Calculations on the La_B defect in cubic boron phosphide with DFT-r2SCAN yield a N_unpaired (q = +1) of 1, a N_unpaired (q = 0) of 0.0 and a La site-projected magnetic moment inside the PAW augmentation sphere, defect charge +1 of 0.04 Bohr magnetons.
With DFT-r2SCAN, we obtain for Nb on Ge's site in GeSi3 (P-4m2) (an ordered alloy) (remark: the spin is unsure) a N_unpaired (q = +1) of 0.0, a N_unpaired (q = 0) of 1, a N_unpaired (q = -1) of 2, a Nb site-projected magnetic moment inside the PAW augmentation sphere, defect charge 0 of 0.67 Bohr magnetons and a Nb site-projected magnetic moment inside the PAW augmentation sphere, defect charge -1 of 1.11 Bohr magnetons.
With DFT-r2SCAN, we obtain for the Ni_Ga defect in gallium aluminum nitride GaAl7N8 (#8) (alloy with an ordered atomic arrangement) a N_unpaired (q = +2) of 1, a N_unpaired (q = +1) of 2, a N_unpaired (q = 0) of 3, a N_unpaired (q = -1) of 2, a N_unpaired (q = -2) of 1 and a Ni site-projected magnetic moment inside the PAW augmentation sphere, defect charge +2 of 0.71 Bohr magnetons.
Calculations on the K_In defect in indium aluminum nitride InAl7N8 (#8) (alloy with an ordered atomic arrangement) with DFT-r2SCAN yield a N_unpaired (q = -1) of 1 and a N_unpaired (q = -2) of 0.0.
With DFT-r2SCAN, we obtain for interstitial C in alpha-AlF3 (R-3c) (remark: the spin is unsure; a lower state may be missing) a N_unpaired (q = +2) of 0.0, a N_unpaired (q = +1) of 1, a N_unpaired (q = 0) of 0.0, a N_unpaired (q = -1) of 1, a N_unpaired (q = -2) of 0.0 and a C site-projected magnetic moment inside the PAW augmentation sphere, defect charge +1 of 0.41 Bohr magnetons.
With DFT-r2SCAN, we obtain for the Pt_Al defect in sapphire (alumina) (remark: the spin is unsure) a N_unpaired (q = +2) of 1, a N_unpaired (q = +1) of 0.0, a N_unpaired (q = 0) of 1, a N_unpaired (q = -1) of 2, a N_unpaired (q = -3) of 0.0 and a Pt site-projected magnetic moment inside the PAW augmentation sphere, defect charge +2 of 0.33 Bohr magnetons.
With DFT-r2SCAN, we obtain for the Cu_i defect in ferroelectric orthorhombic hafnium oxide (remark: the spin is unsure; a lower state may be missing) a N_unpaired (q = +3) of 0.0, a N_unpaired (q = +2) of 1, a N_unpaired (q = +1) of 0.0, a N_unpaired (q = -1) of 0.0 and a Cu site-projected magnetic moment inside the PAW augmentation sphere, defect charge +2 of 0.55 Bohr magnetons.
With DFT-r2SCAN, we obtain for interstitial Ar in ZrO2 (Pca21) (remark: the spin is unsure; a lower state may be missing) a N_unpaired (q = +4) of 0.0, a N_unpaired (q = 0) of 0.0, a N_unpaired (q = -1) of 1 and an Ar site-projected magnetic moment inside the PAW augmentation sphere, defect charge -1 of 0.00 Bohr magnetons.
With DFT-r2SCAN, we obtain for interstitial H in rutile TiO2 (P42/mnm) a N_unpaired (q = +1) of 0.0 and a N_unpaired (q = 0) of 1.
With DFT-r2SCAN, we obtain for the Cl_C defect in 3C-silicon carbide (#216) a N_unpaired (q = +3) of 0.0, a N_unpaired (q = +2) of 1, a N_unpaired (q = +1) of 0.0 and a Cl site-projected magnetic moment inside the PAW augmentation sphere, defect charge +2 of 0.01 Bohr magnetons.
With DFT-r2SCAN, we obtain for interstitial Mo in wurtzite InN (P63mc) (remark: the spin is unsure; a lower state may be missing) a N_unpaired (q = +5) of 1.
Calculations on the Mg_Al defect in zinc blende aluminum phosphide with DFT-r2SCAN yield a N_unpaired (q = 0) of 1 and a N_unpaired (q = -1) of 0.0.
Calculations on Sn on Te's site in 2H-MoTe2 (P63/mmc) with r2SCAN+rVV10 yield a N_unpaired (q = 0) of 0.0, a N_unpaired (q = -1) of 1, a N_unpaired (q = -2) of 0.0 and a Sn site-projected magnetic moment inside the PAW augmentation sphere, defect charge -1 of 0.23 Bohr magnetons.
With r2SCAN+rVV10, we obtain for the B_W defect in 2H-tungsten diselenide (remark: the spin is unsure) a N_unpaired (q = -2) of 1 and a B site-projected magnetic moment inside the PAW augmentation sphere, defect charge -2 of 0.00 Bohr magnetons.
Calculations on the Nb_B defect in h-boron nitride with r2SCAN+rVV10 (remark: the spin is unsure) yield a N_unpaired (q = +2) of 0.0, a N_unpaired (q = +1) of 1, a N_unpaired (q = 0) of 2, a N_unpaired (q = -1) of 1, a N_unpaired (q = -2) of 0.0 and a Nb site-projected magnetic moment inside the PAW augmentation sphere, defect charge +1 of 0.71 Bohr magnetons.
Calculations on the Pt_i defect in β-silicon nitride (#176) with DFT-r2SCAN (remark: the spin is unsure; a lower state may be missing) yield a N_unpaired (q = +1) of 1, a N_unpaired (q = 0) of 0.0, a N_unpaired (q = -2) of 0.0 and a Pt site-projected magnetic moment inside the PAW augmentation sphere, defect charge +1 of 0.68 Bohr magnetons.
Calculations on K incorporated on the Zn sublattice in wurtzite zinc oxide (P63mc, hexagonal) with DFT-r2SCAN yield a N_unpaired (q = 0) of 1 and a N_unpaired (q = -1) of 0.0.
With DFT-r2SCAN, we obtain for the Ti_i defect in HZO (#2) (alloy with an ordered atomic arrangement) (remark: the spin is unsure; a lower state may be missing) a N_unpaired (q = +4) of 0.0, a N_unpaired (q = +3) of 1, a N_unpaired (q = +2) of 0.0, a N_unpaired (q = +1) of 1, a Ti site-projected magnetic moment inside the PAW augmentation sphere, defect charge +3 of 0.71 Bohr magnetons and a Ti site-projected magnetic moment inside the PAW augmentation sphere, defect charge +1 of 0.64 Bohr magnetons.
Calculations on interstitial Ti in MgO (Fm-3m) with DFT-r2SCAN (remark: the spin is unsure; a lower state may be missing; the guest may have taken a host atom's site) yield a N_unpaired (q = +4) of 0.0.
Calculations on the Re_Si defect in sinoite (disilicon dinitride oxide) with DFT-r2SCAN (remark: the spin is unsure) yield a N_unpaired (q = +2) of 1, a N_unpaired (q = +1) of 2, a N_unpaired (q = 0) of 1, a N_unpaired (q = -2) of 1, a N_unpaired (q = -3) of 0.0 and a N_unpaired (q = -4) of 1.
Calculations on Ru on Be's site in wurtzite BeO (P63mc) with DFT-r2SCAN (remark: the spin is unsure) yield a N_unpaired (q = -3) of 1, a N_unpaired (q = -4) of 0.0, a Ru site-projected magnetic moment inside the PAW augmentation sphere, defect charge +3 of 0.69 Bohr magnetons, a Ru site-projected magnetic moment inside the PAW augmentation sphere, defect charge +1 of 0.74 Bohr magnetons, a Ru site-projected magnetic moment inside the PAW augmentation sphere, defect charge 0 of 1.55 Bohr magnetons and a Ru site-projected magnetic moment inside the PAW augmentation sphere, defect charge -1 of 2.38 Bohr magnetons.
Calculations on the Cl_S defect in molybdenite (molybdenum disulfide) (#194) with r2SCAN+rVV10 (remark: the spin is unsure) yield a N_unpaired (q = +1) of 0.0, a N_unpaired (q = 0) of 1 and a Cl site-projected magnetic moment inside the PAW augmentation sphere, defect charge 0 of 0.06 Bohr magnetons.
Calculations on interstitial As in diamond-cubic Ge (Fd-3m) with DFT-r2SCAN (remark: the spin is unsure; a lower state may be missing) yield a N_unpaired (q = +1) of 0.0, a N_unpaired (q = 0) of 1, a N_unpaired (q = -1) of 0.0 and an As site-projected magnetic moment inside the PAW augmentation sphere, defect charge 0 of 0.21 Bohr magnetons.
Calculations on Mg on Ga's site in wurtzite GaN (P63mc) with DFT-r2SCAN yield a N_unpaired (q = 0) of 1 and a N_unpaired (q = -1) of 0.0.
With r2SCAN+rVV10, we obtain for the Mo_As defect in arsenic triselenide (#12) (Wyckoff letter i, multiplicity 4, bonded to 6 Se, mean bond length 2.68 Å) (remark: the spin is unsure) a N_unpaired (q = +1) of 2, a N_unpaired (q = 0) of 3, a N_unpaired (q = -3) of 0.0 and a N_unpaired (q = -4) of 1.
With r2SCAN+rVV10, we obtain for the Hf_Al defect in zinc blende aluminum antimonide (remark: the spin is unsure) a N_unpaired (q = +1) of 0.0, a N_unpaired (q = 0) of 1, a N_unpaired (q = -1) of 2 and a Hf site-projected magnetic moment inside the PAW augmentation sphere, defect charge -1 of 0.81 Bohr magnetons.
Calculations on In on Y's site in YAG (Y3Al5O12) (Ia-3d) with DFT-r2SCAN yield a N_unpaired (q = +1) of 1 and a N_unpaired (q = 0) of 0.0.
With DFT-r2SCAN, we obtain for the W_i defect in scandium aluminum nitride ScAl7N8 (#8) (alloy with an ordered atomic arrangement) (remark: the spin is unsure; a lower state may be missing) a N_unpaired (q = +6) of 0.0, a N_unpaired (q = +5) of 1, a N_unpaired (q = +4) of 2, a N_unpaired (q = +3) of 3, a N_unpaired (q = +1) of 1 and a N_unpaired (q = 0) of 0.0.
Calculations on the Si_F defect in alpha-calcium fluoride with DFT-r2SCAN (remark: the spin is unsure) yield a N_unpaired (q = +5) of 0.0, a N_unpaired (q = +3) of 0.0, a N_unpaired (q = +2) of 1, a N_unpaired (q = +1) of 0.0, a N_unpaired (q = 0) of 1 and a N_unpaired (q = -1) of 2.
Calculations on the Sb_Mg defect in rutile magnesium fluoride (#136) with DFT-r2SCAN yield a N_unpaired (q = -3) of 0.0, a Sb site-projected magnetic moment inside the PAW augmentation sphere, defect charge +2 of 0.35 Bohr magnetons, a Sb site-projected magnetic moment inside the PAW augmentation sphere, defect charge 0 of 0.40 Bohr magnetons and a Sb site-projected magnetic moment inside the PAW augmentation sphere, defect charge -2 of 0.36 Bohr magnetons.
With DFT-r2SCAN, we obtain for K on In's site in ZnInGaO4 (R3m) a N_unpaired (q = -1) of 1 and a N_unpaired (q = -2) of 0.0.
Calculations on the Cu_Ti defect in PZT 50/50 (#160) with DFT-r2SCAN (remark: the spin is unsure) yield a N_unpaired (q = -1) of 2, a N_unpaired (q = -2) of 1 and a N_unpaired (q = -3) of 0.0.